First-principles data

[r2SCAN meta-GGA] Fe3Co4Ge (112) surface (P4/mmm, #123): surface energy σ = 2.34 J/m2